Ta (Im-3m), Ir on Ta's site at the 1/2⟨111⟩ screw dislocation, Burgers vector 1/2⟨111⟩, line along ⟨111⟩, one defect per 8.5 Å of line; r2SCAN on PBEsol geometries (remark: this method missed its lab check; only the best place tried, as it's hardly bound or is repelled); binding energy to the dislocation (positive = attractive): -0.07 eV